Formula & Space group & Case & Functional & Remark & Result \\
\hline
β-Si3N4(0001) with 6.0 Si-H and 6.0 NH per nm² & - & surface Si atom (bonded to 3 N, and to O of the adsorbate; 0.2 Å below the adsorbate-free surface's top heavy atom) beside reacted O2 (turned into HO2 (with H from the slab, on Si)), coverage 0.67 per nm² & r2SCAN on r2SCAN+rVV10 geometries & other products may be lower & atoms-in-molecules (AIM) charge on Si in the ground state 3.11 e; Si Bader charge (core-hole state, incl. hole charge) 3.14 e \\
4H-SiC & P63mc & Ga on Si's site next to interstitial H, 4H polytype, charge 0, on the Si site with 4 C at 1.89 to 1.90 Å & DFT-r2SCAN & - & QTAIM charge of a single Si atom 3.3 Å away from the defect centre 2.77 e; mean Bader charge per atom for 2 Si atoms lying 3.4 Å from the defect center 2.79 e; mean Bader charge per atom for 2 Si atoms lying 3.6 Å from the defect center 2.77 e; QTAIM charge of a single C atom 5.1 Å away from the defect centre -2.78 e \\
Si$_{0.5}$Ge$_{0.5}$(100) with all dimers as OH–Si–Ge–H, alternating in orientation along the row & - & surface Si atom (bonded to O, Si and Ge, and to Cl of the adsorbate; 1.5 Å below the adsorbate-free surface's top heavy atom) beside reacted Cl2 (split into Cl (on Ge) and Cl (on Si)), adsorbate coverage of 0.82 per nm² & r2SCAN on r2SCAN+rVV10 geometries & one random arrangement of the alloy; other products may be lower & atoms-in-molecules (AIM) charge on Si in the ground state 1.56 e; Si Bader charge (core-hole state, incl. hole charge) 0.86 e \\